Calculations on a two-dimensional crystal of titanium tribromide (TiBr3) with DFT (LDA) yield a total magnetic moment per atom of 0.25 μ_B/atom.